Crystal & Symmetry & Case & Theory & Remark & Result \\
\hline
cubic Li$_{3}$Tl intermetallic & Fm-3m & +1% equibiaxial strain in (111), other strain components zero & PET-OMAD-S (machine-learned potential) & without LO-TO splitting & top optical phonon 342 cm⁻¹ \\
rhombohedral Ca$_{2}$Pd$_{3}$Cu intermetallic & R-3m & lattice fixed to that of Ca$_{2}$Pd$_{3}$Ag & GGA-PBEsol & - & resistivity at 300 K 12.2 μΩ cm \\
trigonal manganese hafnium nitride (MnHfN$_{2}$) & P3m1 & lattice fixed to that of ZnHfN$_{2}$ & GGA-PBEsol & - & density of states within about 0.2 eV of the Fermi level 0.782 states/eV per atom; mean Fermi velocity 2.058 10⁵ m/s; spin polarisation near the Fermi level 45.56 %; largest spin moment on one atom 2.750 μB \\
NaRhS2 & P-3m1 & -1% uniaxial strain along [11-20] & r²SCAN & - & static permittivity 11.9 \\
2H-AuAlO$_{2}$ & P6$_{3}$/mmc & - & GGA-PBEsol & - & lowest optical phonon at the zone centre (negative if imaginary) 58.34 cm⁻¹ \\
rhombohedral lanthanum iridium hydride (LaIrH$_{6}$) & R-3m & - & vdW-DF3-opt1 & - & elastic Debye temperature 395.6 K \\
orthorhombic titanium orthosilicate (TiSiO$_{4}$) & Cmmm & - & PET-OMAD-S (machine-learned potential) & - & lowest optical phonon at the zone centre (negative if imaginary) 142.4 cm⁻¹; mean lattice thermal conductivity at 300 K 25.93 W/(m K); mean lattice thermal conductivity at 300 K with a single isotope of each element 26.17 W/(m K) \\
monoclinic Ga$_{3}$AlAsSb$_{2}$P & Pm & - & GGA-PBEsol & - & energy of formation -0.23 eV per atom \\
tetragonal CaAg$_{3}$Ga intermetallic & I4mm & - & r²SCAN & - & energy of formation -0.21 eV per atom \\
V2Ru3Zn & P4/mmm & - & SG4 & - & density of states within about 0.4 eV of the Fermi level 0.709 states/eV per atom \\
SnCoGe & F-43m & - & LDA & - & bulk modulus 131 GPa \\
V2Te & I4/mmm & - & r²SCAN & - & density 7.974 g/cm³; mean distance to the nearest neighbour 2.695 Å; lattice constant a 3.371 Å; lattice constant c 8.413 Å; mean distance from the V site to its 10 nearest neighbours 2.766 Å \\
tetragonal tantalum selenide (Ta$_{2}$Se) & P4/nmm & -2.4% [110] uniaxial strain, lateral dimensions fixed & rVV10 & - & density of states within about 0.2 eV of the Fermi level 0.711 states/eV per atom; energy relative to the unstrained cell 9.647 meV/atom; uniaxial stress, positive in tension -6.643 GPa \\
monoclinic magnesium beryllium cadmium telluride (Mg$_{4}$BeCdTe$_{6}$) & Cm & - & evGW@r²SCAN & - & calculated band gap 3.88 eV \\
TiPt2Cu & I4/mmm & - & GGA-PBEsol & - & density of states within about 0.2 eV of the Fermi level 0.428 states/eV per atom; mean Fermi velocity 5.023 10⁵ m/s; shear modulus (Hill average) 101.3 GPa; Young's modulus (Hill average) 265.5 GPa; elastic constant C11 318.7 GPa; elastic constant C12 198.5 GPa \\
hexagonal Li$_{3}$Ru intermetallic & P6$_{3}$/mmc & - & GGA-PBEsol & - & net moment 0.15 μB per atom \\